First-principles data

AlScCO [P6_3mc] was studied in phonons at Γ and the response to a field (r²SCAN), where its static permittivity, as AMSET was given it equals 19.2 and its polar phonon's effective energy equals 81 meV.

Within phonons at Γ and the response to a field (r²SCAN), ordered Ga0.875Al0.125As [F-43m] is found to have a static permittivity, as AMSET was given it of 13.1 and a polar phonon's effective energy of 36 meV.

Within phonons at Γ and the response to a field (r²SCAN), AlGaAsP [R3m] (temperature: 600, bands: hse06, carriers: holes, doping: 19) is found to have a static permittivity, as AMSET was given it of 11.1 and a polar phonon's effective energy of 47 meV.

Within phonons at Γ and the response to a field (r²SCAN+rVV10), GaScS3 [Cmc2_1] is found to have a static permittivity, as AMSET was given it of 11.2 and a polar phonon's effective energy of 45 meV.